Relaxed structures from a DFT study of Rh on Ga's site in GaAlSb2 (P-4m2)

They can include metastable forms and reference structures, such as a clean host or a free molecule. Learned potentials proposed many of the starting structures, and made any amorphous part.

A periodic cell (Al12Ga11RhSb24, charge +2), relaxed in HSE06:
48
Lattice="-4.3383 -8.6766 -6.1288 4.3383 -8.6766 6.1288 -8.6766 4.3383 6.1288" pbc="T T T"
Rh -4.315 -8.683 -5.999
Al -6.532 -6.531 -3.071
Sb -2.183 -13.003 -1.519
Sb -6.486 -8.688 -1.532
Sb -2.182 -8.695 -1.521
Sb -6.542 -4.352 -1.533
Sb -2.209 -4.363 -1.55
Ga -4.347 -12.993 0.015
Ga -4.341 -8.682 0.018
Ga -8.713 -4.359 0.035
Ga -4.367 -4.355 0
Sb -0.01 -2.213 1.445
Sb -0.022 -15.171 1.458
Sb -8.66 -6.535 1.529
Sb -4.321 -6.512 1.525
Sb -8.668 -2.167 1.518
Sb -4.335 -2.186 1.521
Sb -4.347 -10.853 1.563
Sb 0.026 -10.826 1.582
Sb 0.036 -6.537 1.569
Al -10.841 -6.495 3.025
Al -10.841 -2.215 3.023
Al -6.502 -2.196 3.047
Al -2.177 -2.161 3.046
Al -2.168 -10.853 3.079
Al -6.542 -10.83 3.075
Al -6.484 -6.501 3.053
Al -2.156 -6.506 3.064
Sb -6.465 -8.668 4.596
Sb -2.108 -8.676 4.599
Sb -6.496 -4.346 4.593
Sb -2.144 -4.335 4.582
Sb -6.495 -0.025 4.579
Sb -6.653 -13.012 4.694
Sb 2.335 -8.673 4.732
Ga -8.68 -0.088 6.041
Ga -4.289 -8.684 6.119
Ga -8.65 -8.603 6.06
Ga -8.662 -4.345 6.102
Ga -4.322 -4.327 6.102
Ga -4.329 0 6.107
Ga 0.035 -8.668 6.193
Sb -4.33 -6.498 7.624
Sb -4.324 -2.171 7.632
Sb -0.032 -6.469 7.688
Al -6.443 -6.52 9.208
Al -2.226 -6.524 9.21
Al -6.438 -2.151 9.209

A periodic cell (Al12Ga11RhSb24, charge +1, net moment 1 μB), relaxed in HSE06:
48
Lattice="-4.3383 -8.6766 -6.1288 4.3383 -8.6766 6.1288 -8.6766 4.3383 6.1288" pbc="T T T"
Al -6.503 -6.534 -3.077
Sb -2.174 -13.038 -1.518
Sb -6.498 -8.68 -1.523
Sb -2.171 -8.684 -1.504
Sb -6.544 -4.353 -1.534
Sb -2.198 -4.314 -1.537
Ga -4.342 -13.007 0.01
Ga -4.345 -8.681 0.024
Ga -8.738 -4.353 0.016
Ga -4.366 -4.336 0.002
Rh -0.081 -0.008 0.046
Sb 0.055 -15.261 1.513
Sb -0.002 -10.871 1.525
Sb -8.666 -6.52 1.53
Sb -4.331 -6.503 1.525
Sb 0 -6.488 1.515
Sb -8.663 -2.164 1.516
Sb -4.318 -2.161 1.518
Sb 0.072 -2.108 1.514
Sb -4.361 -10.862 1.558
Al -6.494 -2.173 3.044
Al -2.145 -2.146 3.044
Al -6.561 -10.851 3.075
Al -2.172 -10.86 3.065
Al -10.805 -6.51 3.093
Al -6.496 -6.5 3.056
Al -2.161 -6.502 3.057
Al -10.805 -2.18 3.083
Sb -6.489 -8.679 4.583
Sb -2.13 -8.68 4.584
Sb 2.252 -8.659 4.584
Sb -6.505 -4.334 4.585
Sb -2.146 -4.33 4.575
Sb -6.514 -0.004 4.582
Sb -6.673 -13.013 4.709
Ga -8.657 -8.713 6.088
Ga -4.307 -8.687 6.102
Ga 0.039 -8.664 6.139
Ga -8.666 -4.338 6.117
Ga -4.328 -4.33 6.096
Ga -8.686 0.031 6.084
Ga -4.344 0.01 6.112
Sb -4.338 -6.506 7.616
Sb -4.346 -2.169 7.621
Sb -0.02 -6.485 7.679
Al -6.495 -6.513 9.158
Al -2.222 -6.506 9.205
Al -6.502 -2.147 9.155

A periodic cell (Al12Ga11RhSb24, charge -1, net moment 1 μB), relaxed in HSE06:
48
Lattice="-4.3383 -8.6766 -6.1288 4.3383 -8.6766 6.1288 -8.6766 4.3383 6.1288" pbc="T T T"
Al -6.488 -6.553 -3.12
Sb -2.192 -13.034 -1.567
Sb -6.414 -4.364 -1.585
Sb -2.134 -4.337 -1.58
Sb -6.526 -8.685 -1.527
Sb -2.159 -8.687 -1.545
Ga -0.042 -13.139 -0.007
Ga -8.67 -8.696 0.044
Ga -4.334 -8.68 -0.023
Ga -0.006 -8.681 -0.003
Ga -8.548 -4.351 -0.033
Ga -4.283 -4.333 -0.025
Sb -0.003 -15.424 1.437
Sb -4.34 -10.851 1.502
Sb 0.008 -10.895 1.504
Sb -8.654 -6.503 1.535
Sb -4.344 -6.508 1.505
Sb -0.003 -6.468 1.498
Sb -8.653 -2.185 1.523
Sb -4.34 -2.171 1.519
Sb 0.008 -1.958 1.468
Al -2.168 -10.855 3.04
Al -10.867 -6.507 3.03
Al -2.176 -6.51 3.045
Al -10.865 -2.202 3.013
Al -2.138 -2.157 3.033
Al -6.473 -10.902 3.099
Al 2.149 -10.793 3.09
Al 2.135 -6.566 3.084
Al -6.5 -6.52 3.082
Al -6.497 -2.164 3.078
Sb -6.537 -8.702 4.604
Sb -2.26 -8.683 4.578
Sb -6.499 -4.34 4.61
Sb -2.183 -4.34 4.576
Sb -6.486 0.014 4.61
Sb -6.423 -12.994 4.723
Sb 2.08 -8.668 4.703
Ga -0.113 -8.687 6.103
Ga -0.01 -4.353 6.111
Ga -8.667 0.11 6.125
Ga -4.389 -8.672 6.156
Ga -4.328 -4.346 6.15
Sb -0.028 -6.517 7.647
Sb -4.331 -6.504 7.703
Sb -4.335 -2.195 7.704
Al -2.148 -6.446 9.252
Rh -4.344 -4.357 12.055

A periodic cell (Al12Ga11RhSb24, charge -2, net moment 2 μB), relaxed in HSE06:
48
Lattice="-4.3383 -8.6766 -6.1288 4.3383 -8.6766 6.1288 -8.6766 4.3383 6.1288" pbc="T T T"
Al -2.229 -10.861 -3.114
Al -6.454 -6.504 -3.124
Al -2.231 -6.49 -3.108
Sb -6.512 -8.672 -1.555
Sb -2.164 -8.676 -1.576
Sb -6.428 -4.341 -1.559
Sb -2.178 -13.025 -1.55
Sb -2.109 -4.329 -1.55
Ga -8.658 -8.689 0.026
Ga -4.327 -8.677 -0.035
Ga -0.021 -8.678 -0.006
Ga -8.57 -4.332 -0.02
Ga -4.276 -4.317 -0.023
Ga -0.055 -13.09 0.056
Ga 0.016 -4.274 0.055
Sb -0.001 -15.351 1.424
Sb 0.007 -2.013 1.416
Sb -0.006 -10.856 1.511
Sb -4.345 -10.841 1.504
Sb -8.666 -6.5 1.537
Sb -4.344 -6.502 1.503
Sb 0.001 -6.503 1.519
Sb -8.675 -2.174 1.544
Sb -4.332 -2.164 1.529
Al -2.103 -2.166 3.015
Al -6.472 -10.895 3.117
Al -2.175 -10.837 3.053
Al 2.134 -10.793 3.105
Al 2.137 -6.572 3.113
Al -6.503 -6.521 3.083
Al -2.179 -6.51 3.057
Al -6.498 -2.156 3.079
Sb -6.561 -8.689 4.621
Sb -2.264 -8.674 4.599
Sb -6.502 -4.336 4.61
Sb -2.192 -4.331 4.585
Sb -6.496 0.009 4.62
Sb -6.415 -13.009 4.691
Sb 2.109 -8.689 4.693
Ga -0.082 -8.684 6.093
Ga -0.009 -4.353 6.115
Ga -4.403 -8.665 6.167
Ga -4.335 -4.345 6.167
Sb -0.007 -6.522 7.645
Sb -4.335 -6.504 7.719
Sb -4.336 -2.179 7.71
Al -2.127 -6.451 9.25
Rh -4.323 -4.338 12.054

A periodic cell (Al12Ga11RhSb24, charge -4), relaxed in HSE06:
48
Lattice="-4.3383 -8.6766 -6.1288 4.3383 -8.6766 6.1288 -8.6766 4.3383 6.1288" pbc="T T T"
Al -2.254 -10.91 -3.095
Al -6.423 -6.456 -3.134
Al -2.262 -6.423 -3.074
Sb -6.509 -8.656 -1.595
Sb -2.174 -8.669 -1.623
Sb -2.167 -13.075 -1.543
Sb -6.484 -4.307 -1.537
Sb -2.109 -4.283 -1.513
Ga -4.326 -8.674 -0.058
Ga -8.718 -4.303 -0.087
Ga -0.047 -8.677 -0.041
Ga -4.304 -4.29 -0.024
Ga -0.077 -13.095 0.112
Ga -0.001 -4.282 0.119
Sb 0.024 -15.337 1.438
Sb 0.017 -2.04 1.441
Sb -4.362 -10.845 1.479
Sb -0.032 -10.832 1.483
Sb -8.712 -6.483 1.507
Sb -4.366 -6.496 1.492
Sb -0.031 -6.538 1.509
Sb -8.721 -2.169 1.542
Sb -4.317 -2.133 1.515
Al -2.192 -10.824 3.04
Al -2.086 -2.191 3.015
Al -6.509 -2.127 3.042
Al -6.497 -10.914 3.098
Al 2.102 -10.773 3.089
Al 2.112 -6.618 3.094
Al -6.544 -6.533 3.056
Al -2.204 -6.536 3.058
Sb -6.605 -8.698 4.607
Sb -2.239 -8.685 4.612
Sb -2.212 -4.355 4.59
Sb -6.516 -4.328 4.576
Sb -6.535 0.025 4.61
Sb -6.616 -13.015 4.671
Sb 2.341 -8.704 4.657
Ga 0.077 -8.687 5.988
Ga -4.419 -8.675 6.132
Ga -0.007 -4.383 6.107
Ga -4.33 0 6.114
Ga -4.358 -4.362 6.166
Sb 0.021 -6.558 7.623
Sb -4.359 -6.531 7.706
Sb -4.361 -2.166 7.678
Al -2.122 -6.435 9.217
Rh -4.314 -4.351 12.234

A periodic cell (Al12Ga11RhSb24, charge -3, net moment 1 μB), relaxed in HSE06:
48
Lattice="-4.3383 -8.6766 -6.1288 4.3383 -8.6766 6.1288 -8.6766 4.3383 6.1288" pbc="T T T"
Al -2.216 -10.895 -3.069
Al -6.442 -6.484 -3.1
Al -2.221 -6.459 -3.062
Sb -6.512 -8.669 -1.556
Sb -2.15 -8.677 -1.578
Sb -2.154 -13.073 -1.542
Sb -6.47 -4.324 -1.531
Sb -2.108 -4.296 -1.523
Ga -8.683 -4.32 -0.065
Ga -8.669 -8.683 0.008
Ga -4.319 -8.681 -0.041
Ga -0.019 -8.682 -0.009
Ga -4.294 -4.309 -0.018
Ga -0.044 -13.163 0.087
Ga 0.014 -4.217 0.09
Sb 0.023 -15.398 1.495
Sb -4.337 -10.856 1.486
Sb -0.002 -10.882 1.48
Sb -8.692 -6.492 1.522
Sb -4.351 -6.506 1.502
Sb -0.012 -6.491 1.49
Sb -8.698 -2.175 1.536
Sb -4.314 -2.153 1.527
Sb 0.025 -1.985 1.499
Al -2.164 -10.848 3.04
Al -2.1 -2.187 3.045
Al -6.478 -10.916 3.078
Al 2.129 -10.794 3.073
Al 2.124 -6.593 3.075
Al -6.526 -6.535 3.067
Al -2.179 -6.53 3.05
Al -6.504 -2.143 3.055
Sb -6.542 -13.02 4.644
Sb -6.572 -8.714 4.601
Sb -2.222 -8.692 4.595
Sb 2.244 -8.696 4.63
Sb -2.193 -4.363 4.594
Sb -6.507 -4.337 4.587
Sb -6.515 0.022 4.607
Ga 0.035 -8.701 6.025
Ga -4.393 -8.683 6.127
Ga 0.008 -4.385 6.112
Ga -4.345 -4.366 6.156
Sb 0.027 -6.559 7.629
Sb -4.338 -6.534 7.692
Sb -4.346 -2.181 7.677
Al -2.114 -6.452 9.205
Rh -4.326 -4.356 12.157

A periodic cell (Al12Ga11RhSb24, net moment 2 μB), relaxed in HSE06:
48
Lattice="-4.3383 -8.6766 -6.1288 4.3383 -8.6766 6.1288 -8.6766 4.3383 6.1288" pbc="T T T"
Al -6.521 -6.531 -3.068
Sb -2.177 -13.046 -1.548
Sb -6.517 -8.688 -1.523
Sb -2.164 -8.689 -1.528
Sb -6.502 -4.349 -1.54
Sb -2.175 -4.333 -1.549
Ga -4.339 -8.685 -0.006
Ga -8.689 -4.355 -0.03
Ga -4.337 -4.343 -0.006
Sb -0.006 -15.311 1.531
Sb -4.336 -10.862 1.514
Sb 0.012 -10.892 1.514
Sb -8.674 -6.514 1.52
Sb -4.339 -6.517 1.517
Sb 0.007 -6.492 1.51
Sb -8.673 -2.184 1.508
Sb -4.337 -2.172 1.516
Sb 0.002 -2.076 1.531
Al -2.164 -10.865 3.048
Al -6.504 -10.882 3.055
Al -10.838 -6.514 3.06
Al -6.509 -6.521 3.06
Al -2.166 -6.52 3.05
Al -10.835 -2.19 3.051
Al -6.509 -2.176 3.051
Al -2.174 -2.172 3.065
Sb -6.563 -13.023 4.641
Sb -6.507 -8.707 4.581
Sb -2.166 -8.693 4.581
Sb 2.232 -8.686 4.648
Sb -2.17 -4.357 4.587
Sb -6.504 -4.347 4.588
Sb -6.505 0 4.584
Ga -8.68 -8.765 6.099
Ga -4.337 -8.693 6.112
Ga 0.015 -8.691 6.099
Ga -8.671 -4.351 6.118
Ga -4.336 -4.353 6.123
Ga -0.001 -4.354 6.121
Ga -4.347 -0.011 6.135
Ga -8.677 0.057 6.1
Rh -8.671 4.324 6.125
Sb -4.332 -6.526 7.645
Sb -0.008 -6.523 7.643
Sb -4.339 -2.188 7.649
Al -6.496 -6.499 9.183
Al -2.169 -6.497 9.19
Al -6.505 -2.203 9.185

A periodic cell (Al12Ga11RhSb24, charge -2), relaxed in HSE06:
48
Lattice="-4.3383 -8.6766 -6.1288 4.3383 -8.6766 6.1288 -8.6766 4.3383 6.1288" pbc="T T T"
Al -2.185 -10.868 -3.053
Al -6.479 -6.531 -3.083
Al -2.178 -6.503 -3.065
Sb -2.165 -13.077 -1.563
Sb -6.531 -8.683 -1.517
Sb -2.142 -8.682 -1.54
Sb -6.457 -4.346 -1.55
Sb -2.131 -4.308 -1.547
Ga -8.664 -4.332 -0.078
Ga -0.033 -13.231 0.031
Ga -8.689 -8.685 0.032
Ga -4.326 -8.68 -0.028
Ga -0.004 -8.688 0.009
Ga -4.3 -4.322 -0.013
Ga 0.005 -4.161 0.044
Sb 0.016 -15.48 1.535
Sb -4.323 -10.861 1.482
Sb 0.015 -10.933 1.473
Sb -8.687 -6.488 1.522
Sb -4.352 -6.51 1.51
Sb -0.012 -6.45 1.475
Sb -8.677 -2.182 1.516
Sb -4.329 -2.16 1.525
Sb 0.004 -1.93 1.568
Al -2.151 -10.866 3.03
Al -2.174 -6.529 3.043
Al -6.467 -10.913 3.052
Al 2.143 -10.803 3.061
Al 2.123 -6.591 3.055
Al -6.527 -6.528 3.07
Al -2.149 -2.181 3.079
Al -6.509 -2.145 3.062
Sb -6.531 -13.001 4.645
Sb -6.55 -8.724 4.586
Sb -2.213 -8.701 4.578
Sb 2.205 -8.691 4.637
Sb -2.185 -4.373 4.596
Sb -6.508 -4.336 4.592
Sb -6.511 0.033 4.603
Ga 0.006 -8.707 6.041
Ga -4.378 -8.686 6.118
Ga -4.343 -4.364 6.147
Ga 0.012 -4.383 6.111
Sb 0.012 -6.556 7.629
Sb -4.332 -6.533 7.68
Sb -4.345 -2.192 7.676
Al -2.127 -6.445 9.202
Rh -4.338 -4.378 12.158

A periodic cell (Al12Ga11RhSb24, charge -1, net moment 3 μB), relaxed in HSE06:
48
Lattice="-4.3383 -8.6766 -6.1288 4.3383 -8.6766 6.1288 -8.6766 4.3383 6.1288" pbc="T T T"
Rh -4.329 -8.687 -6.1
Al -2.195 -10.878 -3.088
Al -6.485 -6.505 -3.089
Al -2.191 -6.499 -3.08
Sb -6.505 -8.685 -1.556
Sb -2.168 -8.691 -1.563
Sb -2.164 -13.042 -1.54
Sb -6.511 -4.347 -1.532
Sb -2.154 -4.336 -1.537
Ga -0.009 -13.047 0.011
Ga -4.333 -8.689 -0.022
Ga -8.706 -4.347 -0.031
Ga -4.331 -4.338 -0.014
Ga 0.002 -4.338 0.011
Sb 0.005 -15.23 1.497
Sb -4.339 -10.857 1.512
Sb 0.006 -10.857 1.514
Sb -8.681 -6.517 1.515
Sb -4.336 -6.518 1.508
Sb 0.009 -6.527 1.52
Sb -8.686 -2.183 1.518
Sb -4.328 -2.172 1.516
Sb 0.002 -2.152 1.488
Al -6.505 -2.175 3.046
Al -2.142 -2.192 3.045
Al -6.502 -10.886 3.072
Al -2.167 -10.859 3.054
Al 2.166 -10.832 3.073
Al 2.171 -6.555 3.078
Al -6.508 -6.525 3.054
Al -2.168 -6.525 3.056
Sb -6.573 -13.026 4.634
Sb -6.521 -8.697 4.587
Sb -2.171 -8.693 4.593
Sb 2.251 -8.697 4.64
Sb -2.178 -4.357 4.594
Sb -6.506 -4.348 4.585
Sb -6.513 -0.01 4.586
Ga -4.348 -8.691 6.121
Ga 0.036 -8.689 6.088
Ga -8.686 -4.35 6.112
Ga -4.342 -4.358 6.137
Ga 0.003 -4.36 6.121
Ga -4.335 -0.012 6.116
Sb 0.001 -6.529 7.645
Sb -4.338 -6.53 7.66
Sb -4.338 -2.179 7.652
Al -2.16 -6.493 9.202

A periodic cell (Al12Ga11RhSb24, charge +2), relaxed in DD-RSH-CAM:
48
Lattice="-4.3383 -8.6766 -6.1288 4.3383 -8.6766 6.1288 -8.6766 4.3383 6.1288" pbc="T T T"
Rh -4.314 -8.684 -5.988
Al -6.528 -6.533 -3.077
Sb -2.212 -4.365 -1.56
Sb -2.183 -13.001 -1.527
Sb -6.486 -8.688 -1.54
Sb -2.182 -8.695 -1.53
Sb -6.546 -4.355 -1.538
Ga -4.346 -12.993 0.016
Ga -4.34 -8.684 0.018
Ga -8.726 -4.36 0.029
Ga -4.368 -4.355 -0.002
Sb -0.01 -2.208 1.438
Sb -0.024 -15.177 1.451
Sb -8.661 -6.534 1.535
Sb -4.32 -6.513 1.531
Sb -8.668 -2.168 1.523
Sb -4.334 -2.183 1.524
Sb -4.35 -10.854 1.573
Sb 0.029 -10.826 1.593
Sb 0.04 -6.536 1.578
Al -10.847 -6.494 3.019
Al -10.848 -2.217 3.016
Al -6.501 -2.196 3.046
Al -2.172 -2.158 3.039
Al -2.169 -10.855 3.079
Al -6.544 -10.837 3.082
Al -6.485 -6.503 3.052
Al -2.155 -6.506 3.064
Sb -6.462 -8.669 4.59
Sb -2.101 -8.676 4.595
Sb -6.497 -4.346 4.588
Sb -2.142 -4.332 4.574
Sb -6.494 -0.024 4.572
Sb -6.678 -13.012 4.7
Sb 2.359 -8.672 4.738
Ga -8.682 -0.089 6.039
Ga -4.285 -8.684 6.12
Ga -8.649 -8.603 6.06
Ga -8.663 -4.345 6.103
Ga -4.321 -4.327 6.101
Ga -4.329 0 6.108
Ga 0.049 -8.665 6.188
Sb -4.331 -6.497 7.631
Sb -4.324 -2.172 7.64
Sb -0.036 -6.47 7.696
Al -6.441 -6.513 9.216
Al -2.229 -6.516 9.216
Al -6.436 -2.157 9.217

A periodic cell (Al12Ga11RhSb24, charge +1, net moment 1 μB), relaxed in DD-RSH-CAM:
48
Lattice="-4.3383 -8.6766 -6.1288 4.3383 -8.6766 6.1288 -8.6766 4.3383 6.1288" pbc="T T T"
Al -6.501 -6.534 -3.08
Sb -2.176 -13.039 -1.527
Sb -6.498 -8.68 -1.53
Sb -2.17 -8.684 -1.51
Sb -6.551 -4.354 -1.538
Sb -2.202 -4.313 -1.544
Ga -4.341 -13.009 0.011
Ga -4.345 -8.682 0.024
Ga -8.751 -4.352 0.012
Ga -4.369 -4.335 0.002
Rh -0.071 -0.006 0.059
Sb 0.053 -15.261 1.517
Sb -0.003 -10.874 1.531
Sb -8.668 -6.519 1.536
Sb -4.33 -6.503 1.531
Sb 0 -6.485 1.52
Sb -8.664 -2.165 1.522
Sb -4.316 -2.158 1.521
Sb 0.07 -2.105 1.515
Sb -4.364 -10.863 1.566
Al -6.493 -2.173 3.043
Al -2.142 -2.146 3.041
Al -6.563 -10.854 3.078
Al -2.173 -10.861 3.065
Al -10.81 -6.51 3.091
Al -6.496 -6.5 3.055
Al -2.16 -6.503 3.058
Al -10.809 -2.18 3.082
Sb -6.488 -8.679 4.577
Sb -2.124 -8.68 4.58
Sb 2.28 -8.66 4.586
Sb -6.505 -4.334 4.58
Sb -2.145 -4.328 4.569
Sb -6.514 -0.004 4.575
Sb -6.69 -13.014 4.704
Ga -8.658 -8.716 6.086
Ga -4.304 -8.687 6.101
Ga 0.055 -8.662 6.131
Ga -8.666 -4.339 6.12
Ga -4.327 -4.33 6.095
Ga -8.688 0.034 6.081
Ga -4.344 0.009 6.112
Sb -4.341 -6.506 7.623
Sb -4.348 -2.17 7.629
Sb -0.022 -6.487 7.686
Al -6.497 -6.506 9.161
Al -2.224 -6.502 9.206
Al -6.504 -2.155 9.159

A periodic cell (Al12Ga11RhSb24, charge -1, net moment 1 μB), relaxed in DD-RSH-CAM:
48
Lattice="-4.3383 -8.6766 -6.1288 4.3383 -8.6766 6.1288 -8.6766 4.3383 6.1288" pbc="T T T"
Al -2.195 -10.845 -3.1
Al -6.487 -6.552 -3.119
Sb -2.191 -13.035 -1.576
Sb -2.157 -8.687 -1.551
Sb -6.41 -4.363 -1.592
Sb -2.131 -4.336 -1.587
Sb -6.528 -8.686 -1.533
Ga -0.044 -13.148 -0.005
Ga -8.67 -8.697 0.047
Ga -4.334 -8.68 -0.026
Ga -0.005 -8.682 -0.002
Ga -8.544 -4.351 -0.034
Ga -4.279 -4.333 -0.024
Sb -0.003 -15.429 1.448
Sb -4.341 -10.85 1.505
Sb 0.007 -10.9 1.505
Sb -8.657 -6.501 1.542
Sb -4.345 -6.509 1.511
Sb -0.003 -6.465 1.501
Sb -8.654 -2.186 1.53
Sb -4.338 -2.171 1.526
Sb 0.006 -1.949 1.473
Al -2.168 -10.854 3.036
Al -2.176 -6.51 3.044
Al -10.867 -2.2 3.014
Al -2.135 -2.159 3.033
Al -6.471 -10.905 3.1
Al 2.146 -10.792 3.088
Al 2.132 -6.57 3.084
Al -6.501 -6.52 3.082
Al -6.496 -2.163 3.079
Sb -6.539 -8.703 4.599
Sb -2.263 -8.684 4.571
Sb -6.498 -4.34 4.605
Sb -2.183 -4.34 4.57
Sb -6.486 0.016 4.604
Sb -6.42 -12.995 4.717
Sb 2.077 -8.672 4.696
Ga -0.116 -8.688 6.103
Ga -0.009 -4.354 6.11
Ga -8.666 0.117 6.127
Ga -4.391 -8.672 6.158
Ga -4.327 -4.346 6.152
Sb -4.331 -6.504 7.711
Sb -0.026 -6.519 7.652
Sb -4.335 -2.195 7.713
Al -2.145 -6.443 9.252
Rh -4.344 -4.352 12.053

A periodic cell (Al12Ga11RhSb24, charge -2, net moment 2 μB), relaxed in DD-RSH-CAM:
48
Lattice="-4.3383 -8.6766 -6.1288 4.3383 -8.6766 6.1288 -8.6766 4.3383 6.1288" pbc="T T T"
Al -2.234 -10.865 -3.112
Al -6.451 -6.501 -3.121
Al -2.237 -6.486 -3.106
Sb -2.174 -13.026 -1.554
Sb -6.513 -8.672 -1.562
Sb -2.163 -8.676 -1.585
Sb -6.426 -4.338 -1.563
Sb -2.103 -4.328 -1.554
Ga -8.657 -8.689 0.027
Ga -4.327 -8.676 -0.039
Ga -0.022 -8.678 -0.007
Ga -8.564 -4.331 -0.015
Ga -4.272 -4.317 -0.022
Ga -0.055 -13.095 0.064
Ga 0.017 -4.271 0.062
Sb -0.003 -15.354 1.434
Sb 0.005 -2.01 1.426
Sb -0.006 -10.856 1.514
Sb -4.344 -10.84 1.506
Sb -8.669 -6.5 1.546
Sb -4.344 -6.503 1.508
Sb -0.001 -6.504 1.522
Sb -4.33 -2.165 1.537
Sb -8.678 -2.174 1.555
Al -2.101 -2.17 3.018
Al -6.469 -10.891 3.113
Al -2.175 -10.837 3.051
Al 2.13 -10.793 3.104
Al 2.133 -6.572 3.112
Al -6.503 -6.521 3.082
Al -2.179 -6.509 3.056
Al -6.498 -2.155 3.079
Sb -6.565 -8.688 4.617
Sb -2.268 -8.674 4.592
Sb -6.501 -4.336 4.604
Sb -2.194 -4.333 4.582
Sb -6.497 0.009 4.616
Sb -6.398 -13.009 4.673
Sb 2.098 -8.689 4.681
Ga -0.089 -8.684 6.096
Ga -0.008 -4.354 6.114
Ga -4.406 -8.666 6.169
Ga -4.336 -4.345 6.169
Sb -4.337 -6.505 7.727
Sb -0.003 -6.523 7.651
Sb -4.337 -2.178 7.718
Al -2.125 -6.454 9.247
Rh -4.318 -4.338 12.037

A periodic cell (Al12Ga11RhSb24, charge -4), relaxed in DD-RSH-CAM with forces of up to 0.12 eV/Å left:
48
Lattice="-4.3383 -8.6766 -6.1288 4.3383 -8.6766 6.1288 -8.6766 4.3383 6.1288" pbc="T T T"
Al -2.259 -10.911 -3.097
Al -6.417 -6.456 -3.139
Al -2.267 -6.42 -3.075
Sb -2.168 -13.078 -1.55
Sb -6.507 -8.655 -1.604
Sb -2.173 -8.668 -1.634
Sb -6.486 -4.308 -1.544
Sb -2.106 -4.279 -1.518
Ga -4.324 -8.674 -0.06
Ga -8.721 -4.301 -0.087
Ga -0.046 -8.677 -0.044
Ga -4.303 -4.29 -0.025
Ga -0.08 -13.103 0.114
Ga -0.001 -4.276 0.122
Sb 0.026 -15.355 1.433
Sb 0.017 -2.023 1.437
Sb -4.365 -10.844 1.485
Sb -0.033 -10.835 1.486
Sb -8.717 -6.481 1.512
Sb -4.367 -6.496 1.498
Sb -0.031 -6.537 1.515
Sb -4.315 -2.13 1.52
Sb -8.724 -2.17 1.55
Al -2.192 -10.824 3.039
Al -2.082 -2.189 3.011
Al -6.508 -2.125 3.042
Al -6.499 -10.917 3.102
Al 2.1 -10.768 3.091
Al 2.112 -6.626 3.098
Al -6.546 -6.534 3.056
Al -2.204 -6.536 3.06
Sb -6.61 -8.699 4.603
Sb -2.237 -8.686 4.609
Sb -2.213 -4.353 4.582
Sb -6.513 -4.327 4.569
Sb -6.537 0.028 4.606
Sb -6.625 -13.014 4.675
Sb 2.357 -8.706 4.665
Ga 0.084 -8.687 5.986
Ga -4.421 -8.675 6.133
Ga -0.008 -4.384 6.107
Ga -4.327 -0.001 6.113
Ga -4.357 -4.363 6.168
Sb 0.022 -6.56 7.63
Sb -4.361 -6.532 7.716
Sb -4.362 -2.165 7.687
Al -2.123 -6.431 9.22
Rh -4.309 -4.352 12.232

A periodic cell (Al12Ga11RhSb24, charge -3, net moment 1 μB), relaxed in DD-RSH-CAM:
48
Lattice="-4.3383 -8.6766 -6.1288 4.3383 -8.6766 6.1288 -8.6766 4.3383 6.1288" pbc="T T T"
Al -2.222 -10.897 -3.069
Al -6.435 -6.481 -3.101
Al -2.228 -6.455 -3.062
Sb -6.512 -8.669 -1.565
Sb -2.149 -8.677 -1.588
Sb -2.151 -13.074 -1.547
Sb -6.472 -4.322 -1.535
Sb -2.103 -4.294 -1.526
Ga -8.682 -4.319 -0.06
Ga -8.668 -8.683 0.008
Ga -4.318 -8.681 -0.044
Ga -0.019 -8.682 -0.009
Ga -4.292 -4.309 -0.018
Ga -0.045 -13.166 0.092
Ga 0.016 -4.215 0.095
Sb 0.024 -15.404 1.494
Sb -4.339 -10.855 1.491
Sb -0.002 -10.883 1.483
Sb -8.696 -6.491 1.529
Sb -4.351 -6.507 1.508
Sb -0.012 -6.491 1.494
Sb -8.702 -2.174 1.546
Sb -4.312 -2.153 1.534
Sb 0.026 -1.979 1.496
Al -2.165 -10.848 3.038
Al -2.094 -2.189 3.042
Al -6.478 -10.917 3.08
Al 2.127 -10.793 3.074
Al 2.122 -6.596 3.076
Al -6.527 -6.535 3.066
Al -2.178 -6.53 3.05
Al -6.504 -2.142 3.054
Sb -6.54 -13.022 4.642
Sb -6.576 -8.713 4.597
Sb -2.221 -8.693 4.589
Sb 2.244 -8.697 4.628
Sb -2.194 -4.362 4.589
Sb -6.506 -4.336 4.58
Sb -6.516 0.022 4.602
Ga 0.035 -8.702 6.027
Ga -4.394 -8.684 6.127
Ga 0.008 -4.386 6.112
Ga -4.345 -4.367 6.158
Sb 0.03 -6.56 7.637
Sb -4.339 -6.535 7.7
Sb -4.347 -2.181 7.684
Al -2.114 -6.451 9.206
Rh -4.324 -4.355 12.143

A periodic cell (Al12Ga11RhSb24, net moment 2 μB), relaxed in DD-RSH-CAM:
48
Lattice="-4.3383 -8.6766 -6.1288 4.3383 -8.6766 6.1288 -8.6766 4.3383 6.1288" pbc="T T T"
Rh -4.332 -8.688 -6.11
Al -6.521 -6.529 -3.068
Sb -2.179 -13.048 -1.558
Sb -2.176 -4.331 -1.558
Sb -6.519 -8.688 -1.528
Sb -2.162 -8.688 -1.534
Sb -6.501 -4.349 -1.544
Ga -4.338 -8.684 -0.008
Ga -8.695 -4.355 -0.038
Ga -4.336 -4.343 -0.005
Sb -0.006 -15.296 1.542
Sb -4.336 -10.86 1.518
Sb 0.011 -10.894 1.518
Sb -8.675 -6.511 1.525
Sb -4.34 -6.517 1.523
Sb 0.005 -6.491 1.515
Sb -8.672 -2.186 1.512
Sb -4.337 -2.169 1.521
Sb 0.001 -2.087 1.538
Al -2.164 -10.865 3.047
Al -2.166 -6.52 3.05
Al -6.501 -10.888 3.056
Al -10.839 -6.515 3.06
Al -6.51 -6.521 3.06
Al -10.834 -2.188 3.052
Al -6.509 -2.176 3.051
Al -2.173 -2.173 3.064
Sb -6.575 -13.023 4.639
Sb -6.506 -8.709 4.573
Sb -2.165 -8.694 4.577
Sb 2.244 -8.688 4.645
Sb -2.169 -4.357 4.582
Sb -6.503 -4.347 4.583
Sb -6.504 0.002 4.577
Ga -8.681 -8.762 6.093
Ga -4.337 -8.693 6.112
Ga 0.022 -8.691 6.09
Ga -8.67 -4.352 6.118
Ga -4.335 -4.353 6.124
Ga 0.001 -4.356 6.121
Ga -4.348 -0.011 6.137
Ga -8.678 0.054 6.095
Sb -0.008 -6.528 7.646
Sb -4.332 -6.526 7.653
Sb -4.339 -2.188 7.659
Al -6.499 -6.494 9.182
Al -2.166 -6.491 9.19
Al -6.509 -2.21 9.186
